Simulation summary

## hexagonal Na₂Nb₂(P₂O₇)₃ in P6₃/m, no. 176, (112̄0) slab, outermost layer 4 O, subsurface 2 O (out of P₂O₂), half a layer of O, 2 P (out of P₂O₂) and P₄O
r²SCAN results
filled surface states above valence top: 2.18 eV
tensile surface stress averaged over directions: 0.1 N/m

## hexagonal RbMgF3 in P63/mmc, Li on Mg's site, site 4f at 1/3 2/3 0.65
r2SCAN with HSE06 band edges results
remark: further charges may be stable
emission width at 300 K (electron capture at charge 0): 0.98 eV

## orthorhombic BaLaCuSe₃ in Pnma, no. 62, (101) slab, outermost layer Cu, subsurface half a layer of Se and Se
r2SCAN+rVV10 results
surface energy: 0.65 J/m²

## Ba7Nb(BO3)6 in R-3, (3-2-12) surface, ending in O over 2 O
r²SCAN results
outer atoms move out from slab middle (O): -0.09 Å